gallium(III) nitride (GaN) (P6₃mc), Be on Ga's site at the threading mixed (a+c) dislocation, 1/3⟨11-23⟩(11̄00) slip system, dislocation line along [0001], lowest-energy core configuration found, 1 defect per 10.4 Å of dislocation length by HSE06 on r2SCAN geometries (remark: not checked against measurements) => most stable charge state (at the core, Fermi level at mid-gap) -1 e, most stable charge state (in the bulk, Fermi level at mid-gap) -1 e, transition level above the bulk valence band (0/-1, at the core) 1.26 eV, transition level above the bulk valence band (0/-1, in the bulk) 0.39 eV
elemental silicon (Si) (Fd3̄m), interstitial Ga at the perfect screw dislocation, Burgers vector 1/2⟨110⟩, line along ⟨110⟩, core structure: glide set, reconstructed with a double period, one defect per 15.4 Å of line by HSE06 on r2SCAN geometries (remark: not checked against measurements) => most stable charge state (at the core, Fermi level at mid-gap) 0.00 e, most stable charge state (in the bulk, Fermi level at mid-gap) 1 e, transition level above the bulk valence band (+1/0, at the core) 0.48 eV, transition level above the bulk valence band (0/-1, at the core) 0.66 eV
indium(III) phosphide (InP) (F4̄3m), O on P's site at the P core of the 90° Shockley partial, Burgers vector 1/6⟨112⟩, line along ⟨110⟩, glide plane (111), core structure: glide set, with the double-period reconstruction, one defect per 16.7 Å of line by HSE06 on r2SCAN geometries (remark: not checked against measurements) => most stable charge state (at the core, Fermi level at mid-gap) -1 e, most stable charge state (in the bulk, Fermi level at mid-gap) 1 e, transition level above the bulk valence band (+1/0, in the bulk) 1.14 eV
gallium(III) arsenide (GaAs) (F4̄3m), Bi on As's site at the As core of the Lomer edge dislocation, Burgers vector 1/2⟨110⟩, line along ⟨110⟩, glide plane (001), core structure: 5/7 ring, one defect per 16.0 Å of line by HSE06 on r2SCAN geometries (remark: not checked against measurements; the crystal between the cell's cores is strongly sheared) => most stable charge state (at the core, Fermi level 47% of the way up the gap) 0.00 e, most stable charge state (in the bulk, Fermi level 47% of the way up the gap) 0.00 e
borosilicate glass with four B for every 15 Si, containing one interstitial Ni atom, Fermi level in the centre of the gap by r2SCAN (remark: not checked against measurements; the glass is a bond-switching model) => most stable charge state 1 e
Al interstitial in a-GeSe, Fermi level in the centre of the gap by r2SCAN+rVV10 on r2SCAN geometries (remark: not checked against measurements; a learned potential made the glass) => most stable charge state 1 e
aluminium arsenide (AlAs) (F4̄3m), Mn on Al's site at the Al core of the 30° Shockley partial, Burgers vector 1/6⟨112⟩, line along ⟨110⟩, glide plane (111), core structure: glide set, with its core atoms paired along the line, one defect per 16.1 Å of line by HSE06 on r2SCAN geometries (remark: not checked against measurements) => most stable charge state (at the core, Fermi level at mid-gap) 1 e, most stable charge state (in the bulk, Fermi level at mid-gap) -1 e, transition level above the bulk valence band (+1/0, in the bulk) 0.03 eV, transition level above the bulk valence band (0/-1, in the bulk) 0.34 eV
aluminium antimonide (AlSb) (F4̄3m), Ge on Al's site at the Al core of the 30° Shockley partial, Burgers vector 1/6⟨112⟩, line along ⟨110⟩, glide plane (111), core structure: glide set, with its core atoms paired along the line, one defect per 17.5 Å of line by HSE06 on r2SCAN geometries (remark: not checked against measurements) => most stable charge state (at the core, Fermi level at mid-gap) 1 e, most stable charge state (in the bulk, Fermi level at mid-gap) 1 e, transition level above the bulk valence band (+1/0, in the bulk) 1.18 eV, transition level above the bulk valence band (0/-1, in the bulk) 1.50 eV
gallium(III) phosphide (GaP) (F4̄3m), interstitial Cu at the P core of the 30° Shockley partial, Burgers vector 1/6⟨112⟩, line along ⟨110⟩, glide plane (111), core structure: glide set, with its core atoms paired along the line, one defect per 15.4 Å of line by HSE06 on r2SCAN geometries (remark: not checked against measurements) => most stable charge state (at the core, Fermi level at mid-gap) -1 e, most stable charge state (in the bulk, Fermi level at mid-gap) 1 e, transition level above the bulk valence band (+1/-1, in the bulk) 2.07 eV
an extra In atom in densified amorphous SiO2, Fermi level at mid-gap by r2SCAN (remark: not checked against measurements; the glass is a bond-switching model) => most stable charge state 1 e
an extra Y atom in amorphous Ta3N5, Fermi level at mid-gap by HSE06 on r2SCAN geometries (remark: not checked against measurements; a learned potential made the glass) => most stable charge state 3 e
a-SiO₂ (low density) containing one interstitial La atom, Fermi level in the centre of the gap by DD-PBE0 on r2SCAN geometries (remark: not checked against measurements; the glass is a bond-switching model; a higher charge may be more stable) => most stable charge state 1 e